{"formula": "Cu₂O (cuprous oxide)", "sg": "Pn3̄m", "case": "N on the O site", "xc": "r2SCAN with HSE06 band edges", "remark": "a further charge may be stable; this method missed its lab check", "highest stable charge [e]": 1, "lowest stable charge [e]": -1}
{"formula": "alpha-gallium nitride", "case": "B on the N site", "xc": "HSE", "remark": "a further charge may be stable", "highest stable charge [e]": 4, "lowest stable charge [e]": -2}
{"formula": "ordered PbZr₀.₅Ti₀.₅O₃", "sg": "R3m", "case": "interstitial F", "xc": "DD-RSH-CAM", "remark": "a lower state may be missing; the guest may have taken a host atom's site; a further charge may be stable; this method missed its lab check", "highest stable charge [e]": 1}
{"formula": "YAG garnet", "case": "S on the O site", "xc": "r2SCAN with HSE06 band edges", "remark": "a further charge may be stable", "highest stable charge [e]": 6, "lowest stable charge [e]": 0.00}
{"formula": "paratellurite (tellurium dioxide)", "case": "Sb on the Te site", "xc": "HSE", "remark": "not checked against measurements", "highest stable charge [e]": 1, "lowest stable charge [e]": -1}
{"formula": "tetragonal zirconia", "case": "Pd on the Zr site", "xc": "r2SCAN with HSE06 band edges", "remark": "a further charge may be stable", "highest stable charge [e]": 6, "lowest stable charge [e]": -4}
{"formula": "YAl₃N₄", "sg": "Cm", "case": "Sb on the Y site, chemically ordered alloy", "xc": "HSE", "remark": "a further charge may be stable", "highest stable charge [e]": 2, "lowest stable charge [e]": 0.00}
{"formula": "α-germanium selenide", "sg": "Pnma", "case": "interstitial C", "xc": "HSE", "remark": "a charge may not be stable; a lower state may be missing; a further charge may be stable; this method missed its lab check", "highest stable charge [e]": 2}